First-principles data

Task: estimate the RPBE//rev-vdW-DF2 result for the conversion of adsorbed CH$_{3}$OH to adsorbed CH$_{2}$OH plus adsorbed hydrogen on Ir(211) covered beforehand by 1.6 hfac per nm² (1.82 nm² cell, hfac: hexafluoroacetylacetonate) (remark: not checked against measurements).
Answer: reaction energy (each species adsorbed separately) -0.40 eV

Task: estimate the PBEsol on HSE06 geometries result for Cr in an interstitial position neighboring substitutional Au in diamond cubic elemental silicon [Fd$\bar{3}$m] (charge +1, spin 1, about C3v symmetry, nucleus: Cr with 9 Si at 2.49 to 2.77 Å and 1 Au at 2.59 Å, part of the defect and with the most spin) (remark: may be spin-contaminated).
Answer: net spin on the atom (in its Voronoi cell) 2.534 electrons

Task: estimate the TASK result for substitutional B on the Si site with added H near the HfO$_{2}$/Si(001) interface (8.6 Å inside the Si from interface 1, where its top (001) surface meets HfO$_{2}$) (remark: one site in one model; one charge is only metastable; the same calculation in HSE06 missed its lab check).
Answer: transition level above valence band of Si (0/-1) 1.20 eV

Task: estimate the scalar-relativistic CCSD(T) result for an isolated Re⁰–Tl⁰ atom pair (CM-frame energies, classical scattering off the repulsive wall of the lowest electronic state found) (remark: not checked against measurements; less sure, as one determinant describes the pair poorly).
Answer: momentum-transfer cross section (at 100 eV) 6.00 Å² and momentum-transfer cross section (at 300 eV) 3.90 Å²

Task: estimate the DFT (LDA) result for Mg-doped rocksalt ZnS with 33.3% of the cation sites substituted (zero external stress, random alloy modelled by one Zn$_{32}$Mg$_{16}$S$_{48}$ SQS) (remark: not checked against measurements).
Answer: lattice constant a 5.026 Å

Task: estimate the DD-r2SCAN result for Pd incorporated on the Ga sublattice in zincblende gallium(III) phosphide (N↑ − N↓ equivalent to 2 μB at q = -1 and 1 μB at q = -2) (remark: the spin is unsure).
Answer: transition level above valence band (-1/-2) 1.47 eV and transition level below conduction band (-1/-2) 0.88 eV

Task: estimate the RPBE//r2SCAN+rVV10 result for the ligand transfer F* + AlCl2(CH3) → Cl* + AlFCl(CH3), which hands Cl to a top Al atom (originally bonded to 4 F and 2 O) on amorphous AlOF (1.39 nm² cell) (remark: r2SCAN+rVV10 missed its lab check on barriers; a lower path may exist; a more strongly bound state lies off this path; one site of one small amorphous model; the barrier may be largely the molecule's release from another site; the starting site has a lower form).
Answer: overall barrier (largest rise from any state to a later one, desorption included) 1.93 eV

Q: What does RPBE//rev-vdW-DF2 give for the reaction HCOOH* → HCOO* + H* on Mo(321) precovered with 1.2 PhEt per nm² (1.67 nm² cell, PhEt: ethylbenzene) (remark: any barrier to entering the layer is left out)?
A: The energy of the transition state relative to the gas-phase reactant is -0.34 eV.

Task: estimate the DFT-r2SCAN result for the recoil ejection of F from the surface of AlN(0001), with three F for every four top Al atoms (kick along the outward normal to the F atom, which has 1 F-Al bond to the surface and is outermost, 1.00 nm² cell at 0 K) (remark: not checked against measurements).
Answer: frozen-atom removal energy (to take neutral F far away with every atom frozen) 7.02 eV

Task: estimate the DFT-HSE06 result for K in an interstitial position neighboring Zr incorporated on the Si sublattice in α-quartz silicon dioxide (charge 0, spin 1/2, about C1 symmetry, nucleus: O with 2 Si at 1.62 Å, 3.31 Å from the atom with the most spin) (remark: this charge is never the stable one).
Answer: isotropic ¹⁷O hyperfine coupling a -15.9 MHz, axial ¹⁷O hyperfine coupling b (A∥ = a + 2b) -0.77 MHz, quadrupole coupling eQVzz/h of ¹⁷O -5.35 MHz, field-gradient asymmetry η 0.25, net spin on the atom (in its Voronoi cell) 0.016 electrons and net s spin on the atom (in its PAW sphere) 0.002 electrons

Task: estimate the rev-vdW-DF2 on r2SCAN+rVV10 geometries result for the reaction Si-OH + HBr → Si-Br + H2O of one molecule with one Si-OH bond in amorphous SiO$_{2}$ containing one OH for every six silicon atoms (simulated as Si$_{36}$O$_{75}$H$_{6}$) (at one 1.61 Å bond selected for a low transition-state energy, attacked Si coordinated by 4 O, leaving O by 1 H and 1 Si, Si–O–H angle 125°) (remark: barely checked against measurements; the glass is a bond-switching model; probably about 0.2 eV too low, to judge by coupled cluster on molecules; the highest of 2 saddles).
Answer: transition-state energy (relative to the free gas and the empty glass) 0.62 eV and activation barrier (from the molecule's lowest state beside the bond) 0.71 eV

Task: estimate the PBEsol ΔSCF on r2SCAN+rVV10 geometries result for an N atom (bonded to 2 C and Hf; one of 3 alike) of intact adsorbed Hf(NEtMe)4 on hydroxylated monoclinic ($\bar{1}$11) HfO$_{2}$ with surface densities of 2.3 × 10¹⁴ cm⁻² terminal OH, 2.3 × 10¹⁴ cm⁻² bridging OH and 2.3 × 10¹⁴ cm⁻² H$_{2}$O (at a coverage of 0.76/nm²) (remark: its lab check passed, but had no case like this; at best metastable, as a reacted form is lower; a bond of the surface opens).
Answer: core-level N 1s binding energy (from the vacuum level of the adsorbate-free surface, calibrated to one measured line) 402.28 eV

Q: What does RPBE//r2SCAN+rVV10 give for the etch step (*N)3Si(OH) + H2O(g) + H2O(g) → (*N)2Si(OH)2 + *NH + H2O(g) (H2O breaking the Si-N back bond, with a second H2O as the proton's relay) on amorphous Si$_{3}$N$_{4}$ surface terminated with 4.3 NH$_{2}$ and 4.3 NH per nm² (Si site with initial bond lengths Si-O 1.65 Å and Si-N 1.74, 1.75, 1.77 Å, breaking the 1.75 Å bond, 1.16 nm² cell) (remark: r2SCAN+rVV10 missed its lab check on barriers; a lower path may exist; its edge-sharing tetrahedra may be unusually reactive; one patch of a glass that a learned potential made; one site of one small amorphous model; the surface is metastable, as it has a lower form)?
A: The activation barrier (from the adsorbed state) is 3.04 eV, the transition-state energy (relative to the separated reactants) is 2.69 eV and the reverse barrier (from the adsorbed products) is 2.77 eV.

Task: estimate the HSE06 (partly with r2SCAN force constants) + T-matrix result for As incorporated on the Mg sublattice in rocksalt magnesia (q = +3) (remark: not checked against measurements; the defect's scattering is probably a little low; a charged defect's resonance can depend on the cell's size).
Answer: lowest resonant phonon-scattering frequency (sharp or broad, from the scattering phase shifts) 10 THz

Q: What does DFT-r2SCAN give for an O atom (bonded to 1 In and 2 Ga; 3.67 Å from the defect) at an O vacancy (charge 0; the missing O was bonded to 1 In and 2 Ga; nearest metals In at 1.5 Å, Ga at 1.9 Å, In at 3.2 Å, Ga at 3.2 Å and Ga at 3.4 Å) in amorphous oxide of In and Ga in the atomic ratio 2:1 (remark: such values missed their lab check; a learned potential made the glass; includes a lasting rearrangement of the glass)?
A: The quadrupole coupling C_Q of ¹⁷O is 5.04 MHz and the field-gradient asymmetry η is 0.82.

Q: What does ωB97X-D3(BJ) give for the post-reaction complex of the ligand exchange SiBr$_{2}$(CH$_{3}$)$_{2}$ + Al(CH$_{3}$)$_{3}$ → SiBr(CH$_{3}$)$_{3}$ + Al(CH$_{3}$)$_{2}$Br in the gas phase (singlet state)?
A: The Al-Br distance (bond that the reaction forms) is 2.31 Å and the Al-Br Mayer bond order (bond that the reaction forms) is 0.97.

Task: estimate the r2SCAN+rVV10 result for a neutral Sn atom on Si's site in Br-covered Si(001)-2×1 (slab model with a 2.36 nm² lateral cell) (remark: this method missed its lab check).
Answer: segregation energy from the ninth atomic layer to the sixth atomic layer (negative if favourable) -0.01 eV

Task: estimate the DFT-r2SCAN result for the bound B–vacancy pair, with the vacancy on the Al site, in Sc-Al compound ScAl [Pm$\bar{3}$m] (B with 8 Sc and 6 Al neighbors).
Answer: Bader charge of B -1.86 e and Bader volume of B 21.6 Å³

Q: What does DFT-PBEsol give for Mg at the Ru(0001)/Ta-terminated WC-type TaN(0001) coincidence interface (1.01 nm² of interface per solute atom, surface cell ratio 16:13, relative rotation 13.9°, residual TaN strain 2.2% / 2.2%) (remark: not checked against measurements; an idealized interface, with no sites tried inside the TaN)?
A: The segregation energy from a substitutional site in bulk Ru (negative if bound) (most stable site) is -0.36 eV.

Task: estimate the DFT-HSE06 result for Ti incorporated on the Ga sublattice neighboring F incorporated on the O sublattice in β-gallia [C2/m] (charge +1, spin 1/2, on the O site with 3 Ga at a mean 1.91 Å and the Ga site with 6 O at a mean 2.00 Å, about C1 symmetry, nucleus: Ti with 5 O at 1.95 to 2.14 Å and 1 F at 2.14 Å, part of the defect and with the most spin).
Answer: net spin on the atom (in its Voronoi cell) 0.908 electrons, net s spin on the atom (in its PAW sphere) 0.006 electrons, net p spin on the atom (in its PAW sphere) 0.006 electrons and net d spin on the atom (in its PAW sphere) 0.880 electrons

Q: What does DFT-PBEsol give for Mn substitution for Ti at the (113) TB of C54 TiSi$_{2}$ (one solute per 0.72 nm² of boundary, lattice parameters ordered a < b < c) (remark: not checked against measurements)?
A: The segregation energy from a substitutional site in bulk TiSi2 (negative if bound) (most stable site) is -1.02 eV.

Q: What does DFT-r2SCAN give for a Zn atom (bonded to 4 O; 2.57 Å from the defect) at an O vacancy (charge +2; the missing O was bonded to 2 In and 1 Zn; nearest metals Zn at 2.4 Å, Zn at 2.6 Å, In at 2.7 Å, In at 3.0 Å and In at 3.1 Å) in amorphous mixed oxide of indium, gallium and zinc in the atomic proportions 2:1:3 (remark: not checked against measurements; a learned potential made the glass; without the cell's charged background, about 0.2 eV higher per unit of positive charge; with the core hole its sign may differ)?
A: The initial-state Zn 1s binding-energy shift (relative to its element's mean in the defect-free film) is -0.10 eV and the initial-state Zn 1s binding-energy shift (relative to the same atom without the defect) is 0.10 eV.

Task: estimate the DFT-HSE06 result for Sc incorporated on the Ti sublattice in anatase (titania) (N↑ − N↓ equivalent to 1 μB at q = 0 and 0 μB at q = -1) (remark: the same atoms are lower as another defect).
Answer: mass-weighted displacement ΔQ between the charge states (0/-1) 2.55 amu^½ Å and largest displacement of an atom between the charge states (0/-1) 0.21 Å

Task: estimate the HSE06 on r2SCAN geometries result for an O atom (bonded to 2 In and 1 Zn; 3.37 Å from the defect) at an O vacancy holding one H (charge +1; as H on metal; the missing O was bonded to 2 In and 2 Zn; nearest metals Zn at 1.7 Å, In at 2.2 Å, In at 2.5 Å, Zn at 2.7 Å and Ga at 3.2 Å) in amorphous In-Ga-Zn oxide (In:Ga:Zn = 1:1:2) (remark: such values missed their lab check; a learned potential made the glass).
Answer: quadrupole coupling C_Q of ¹⁷O 4.64 MHz